{"formula": "K2GeH6", "sg": "Fm-3m", "xc": "r²SCAN+rVV10", "net magnetization [Bohr magnetons per atom]": 0.00}
{"formula": "palladium monoantimonide", "sg": "Pm-3m", "xc": "r²SCAN, for the best-conducting or the mean polarisation", "E_pl of the lowest plasmon mode (best-conducting or average polarization) [eV]": 16.01}